We ran r2SCAN meta-GGA on V2MoS8 (#35) and found that its ΔE_f is -0.5 eV atom⁻¹.

We ran GGA-PBEsol on TlHgSbBr6 (#149) and found that its ΔE_f is -0.7 eV atom⁻¹.

We ran r2SCAN meta-GGA on Zn6Te5Se (I222) and found that its ΔE_f is -0.4 eV atom⁻¹.

We ran HSE06 hybrid DFT on ZnTiO3 (#148) (R-3 ordering, 38% unlike pairs) and found that its ΔE_f is -2.5 eV atom⁻¹.

When WNi4 (#87) is calculated with BEEF-vdW (remark: doubtful: it includes the strain energy of another functional's geometry), the ΔE_f is -0.1 eV atom⁻¹.

We ran GGA-PBEsol on Ag12Bi3Sn (#123) and found that its ΔE_f is 0.0 eV atom⁻¹.

We ran GGA-PBEsol on BiMnO3 (#160) and found that its ΔE_f is -1.5 eV atom⁻¹.

We ran r2SCAN-L on W2IrPt (#47) and found that its ΔE_f is -0.2 eV atom⁻¹.